First-principles data

Na2CdTiO4 (space group I-4) by DFT-PBEsol (remark: without LO-TO splitting) -> maximum zone-center phonon frequency (no LO-TO splitting) 732 cm⁻¹